- 4H-SiC, pair made of an arsenic-for-silicon substitution and a vanadium-for-silicon substitution, 4H polytype, charge +1, spin 1/2, on the hexagonal site of Si and the quasi-cubic site of Si, about Cs symmetry, nucleus: Si with 4 C at 1.87 to 1.89 Å, 3.11 Å from the atom with the most spin, mean of 2 alike: PBEsol on HSE06 geometries Voronoi spin population of the atom 0.006 electrons
- monoclinic HfO₂ (P2₁/c), Ca_Hf–Hᵢ complex, charge 0, spin 1/2, about C1 symmetry, nucleus: Ca with 1 H at 2.18 Å and 7 O at 2.21 to 2.48 Å, part of the defect, 2.48 Å from the atom with the most spin: DD-PBE0 on HSE06 geometries (remark: this charge is never the stable one) Voronoi spin population of the atom 0.007 electrons
- monoclinic ZrO2 (P21/c), La on Zr's site next to a vacancy of O, charge 0, spin 1/2, on the O site with 3 Zr at a mean 2.09 Å, about C1 symmetry, nucleus: Zr with 6 O at 2.03 to 2.28 Å, with the most spin: PBEsol on HSE06 geometries Voronoi spin population of the atom 0.241 electrons
- zinc-blende SiGe, Ni_Si center, an ordered alloy, charge +1, spin 1/2, about C3v symmetry, nucleus: Ge with 1 Ni at 2.34 Å and 3 Si at 2.39 to 2.43 Å, 2.34 Å from the atom with the most spin, mean of 3 alike: DFT-HSE06 (remark: sensitive to the k-mesh) Voronoi spin population of the atom 0.021 electrons, site-projected net spin of s character (PAW sphere) 0.003 electrons, spin-up minus spin-down p occupation in the atom's PAW sphere -0.001 electrons, N_d↑ − N_d↓ in the atom's PAW sphere 0.002 electrons